First-principles data

CuC6 (P6/mmm)
functional: DFT (PBEsol)
density of states N(E) averaged over approximately E_F ± 0.2 eV: 0.236 states/eV per atom